Simulation summary

At the DFT-HSE06 level, the C-H pair (C(i)–H(i)) in diamond (C) (net spin moment: 0 μB for charge +1, 1 μB for charge 0) (remark: such values missed their lab check) shows a relaxation energy in charge state +1, from the equilibrium geometry of charge state 0 of 0.11 eV, a Huang–Rhys factor for lattice relaxation after the charge-state change 0 → +1, evaluated in charge state +1 of 1.2, a ħω_eff, charge state q = +1, along the +1/0 configuration coordinate of 88 meV, a relaxation energy in charge state 0, from the equilibrium geometry of charge state +1 of 0.11 eV, a Huang–Rhys factor for lattice relaxation after the charge-state change +1 → 0, evaluated in charge state 0 of 1.2 and a ħω_eff, charge state q = 0, along the +1/0 configuration coordinate of 91 meV.
According to ωB97X-D3(BJ), the TS of the ligand exchange HfCl4(g) + GeH4(g) → HfHCl3(g) + GeH3Cl(g) (singlet pathway) has a Hf-Cl distance (breaking bond) of 2.58 Å, a Mayer bond order of the breaking Hf–Cl bond of 0.52, a Ge-H distance (breaking bond) of 1.88 Å, a Mayer bond order of the breaking Ge–H bond of 0.35, a length of the developing hafnium–hydrogen bond of 1.91 Å and a Mayer bond order of the forming Hf-H bond of 0.55.
At the RPBE on r2SCAN geometries level, vacancy-mediated migration of Si in ZrB2 [P6/mmm] (substitutional on the Zr site, paired with V_Zr) (remark: the same calculation in r2SCAN missed its lab check; may not be converged with the cell's size) shows a Q at fixed vacancy concentration of 3.30 eV.
According to PBEsol on HSE06 geometries, Be at the Al position (BeAl) in α-Al2O3 (charge +1, spin 1, about C1 symmetry, nucleus: O with 4 Al at 1.87 to 2.03 Å, 2.48 Å from the atom with the most spin) has an isotropic ¹⁷O HFCC of -5.42 MHz, an anisotropic part b of the ¹⁷O hyperfine interaction (A∥ = a_iso + 2b) of -12.6 MHz, a ¹⁷O quadrupole coupling constant of -1.08 MHz and a site spin magnetisation (Voronoi-cell integration) of 0.156 electrons.